{"formula": "Pt2AsTe", "sg": "#187", "xc": "DFT-r2SCAN", "density [g/cm³]": 12.4}